Computed values

Ru1 Se2 Y3 (010) surface (space group #71) by r²SCAN → work function φ 3.23 eV